Calculated properties

hexagonal MgCN2 (10-12) (P63/mmc, hexagonal), outermost layer N, subsurface C, from the bulk band edges by HSE → electron affinity 1.72 eV
monoclinic Na2CN2 (001) (C2/m, monoclinic), outermost layer Na, subsurface N, from the bulk band edges by HSE → electron affinity -0.56 eV
dzharkenite (FeSe2), (111) slab, outermost layer half a plane of Fe, subsurface Se, from the bulk band edges by r²SCAN → electron affinity 5.21 eV
Cu2MgGeSe4 (I-42m), (101) surface, ending in Cu over Se, from the bulk band edges by HSE → electron affinity 4.87 eV
monoclinic Zn2SrF6 (010) (C2/m, monoclinic), outermost layer Zn2SrF6, subsurface Zn2SrF6, from the bulk band edges by r²SCAN → electron affinity 2.37 eV
orthorhombic ZrBaO3 (010) (Imma, orthorhombic), outermost layer BaO, subsurface ZrO2, from the bulk band edges by HSE → electron affinity -0.03 eV
trigonal Al4Ga2O9 (10-11) (P-3c1, trigonal), outermost layer 3 O, subsurface GaAl2, from the bulk band edges by r²SCAN → electron affinity 2.94 eV
Cd3SiO5 (P4/nmm), (101) surface, ending in half a plane of Cd over 2 O, from the bulk band edges by HSE → electron affinity 4.41 eV